Simulation summary

[r2SCAN on r2SCAN+rVV10 geometries] α-cristobalite SiO2(101) with 4.9 single silanols per nm², C atom (in C2H8NSi; bonded to 2 H, N and C) of the adsorbed product of the step O-SiH2(NEt2)* → O-SiH2(NHEt)* + CH2=CH2 (earlier: SiH2(NEt2)2 binds at O-H and loses NEt2 as HNEt2), coverage 0.61 per nm² (remark: the product may have lower forms): net Bader charge of the carbon atom in the ground state = 0.35 e, final-state partial charge on C from Bader analysis, including the charge of the core hole = -0.71 e, increase in the adsorbate's Bader electron population with the core hole (an overestimate of the charge transfer) = 0.09
[r2SCAN on r2SCAN+rVV10 geometries] bare Ru(0001), C atom (in C4H11OSi; bonded to 2 H, O and C) of reacted SiMe3(OEt) (split into C4H11OSi (on Ru) and CH3 (on Ru)), coverage 0.99 per nm² (remark: other products may be lower): net Bader charge of the carbon atom in the ground state = 0.57 e, final-state partial charge on C from Bader analysis, including the charge of the core hole = -0.54 e, increase in the adsorbate's Bader electron population with the core hole (an overestimate of the charge transfer) = 0.56